Simulation summary

formula	system	functional	remark	offset of the highest occupied level from that of the polar Pca2_1 film, aligned at the anions [eV]	CBM relative to the polar Pca21 film's CBM, anion-aligned [eV]
antipolar orthorhombic Pbca Hf0.5Zr0.5O2	coherent with the (011) plane of the polar phase at -1% biaxial strain, in its own most stable orientation, one SQS supercell (Hf16Zr16O64)	HSE06 on r2SCAN+rVV10 geometries	not checked against measurements	-0.14	-0.17
monoclinic (P21/c) HfO2 with Ti on 12.5% of the cation sites	clamped to the polar phase's (111) plane at 0% biaxial strain, in its own lowest orientation, one quasi-random Hf28Ti4O64 cell	HSE06 on r2SCAN+rVV10 geometries	not checked against measurements; the monoclinic phase is strongly distorted	-0.12	0.08
HfO2:Sc (Pca2₁, 12.5% cation-site substitution, 3.12% of O sites vacant for charge balance)	coherent with the (111) plane of the polar phase at -2% biaxial strain, in its own most stable orientation, one SQS supercell (Hf28Sc4O62)	HSE06 on r2SCAN+rVV10 geometries	not checked against measurements	0.00	0.01
antipolar o-Hf0.5Zr0.5O2 (Pbca) with 3.12% Sr cation substitution compensated by 1.56% vacancies on the O sublattice	coherent with the (001) plane of the polar phase at +3% biaxial strain, in its own most stable orientation, one SQS supercell (Zr16Hf15SrO63)	HSE06 on r2SCAN+rVV10 geometries	not checked against measurements	-0.16	0.34
monoclinic (P21/c) HfO2 with La on 6.25% of the cation sites and compensating vacancies on 1.56% of the O sites	clamped to the polar phase's (111) plane at -3% biaxial strain, in its own lowest orientation, one quasi-random Hf30La2O63 cell	HSE06 on r2SCAN+rVV10 geometries	not checked against measurements	-0.02	-0.30
polar orthorhombic (Pca21) Hf0.5Zr0.5O2 with Y on 6.25% of the cation sites and Ta on 6.25% of the cation sites	coherent with the (001) plane of the polar phase at 0% biaxial strain, in its own most stable orientation, one SQS supercell (Hf14Zr14Y2Ta2O64)	HSE06 on r2SCAN+rVV10 geometries	not checked against measurements	0.00	0.00
N-substituted m-phase HfO2 (P21/c) with an anion-site N fraction of 3.12% and a compensating O-vacancy fraction of 1.56%	lattice-matched to the (111) plane of the polar phase at -2% biaxial strain, in its own lowest-energy orientation, Hf32O61N2 supercell	HSE06 on r2SCAN+rVV10 geometries	not checked against measurements; the monoclinic phase is strongly distorted	0.19	0.16
Hf0.5Zr0.5O2:Lu (Pca2₁, 6.25% cation-site substitution, 1.56% of O sites vacant for charge balance)	coherent with the (001) plane of the polar phase at -2% biaxial strain, in its own most stable orientation, one SQS supercell (Hf15Zr15Lu2O63)	HSE06 on r2SCAN+rVV10 geometries	not checked against measurements	-0.08	-0.05
Hf0.5Zr0.5O2:Y (Pca2₁, 12.5% cation-site substitution, 3.12% of O sites vacant for charge balance)	coherent with the (001) plane of the polar phase at -2% biaxial strain, in its own most stable orientation, one SQS supercell (Hf14Zr14Y4O62)	HSE06 on r2SCAN+rVV10 geometries	not checked against measurements	-0.09	-0.16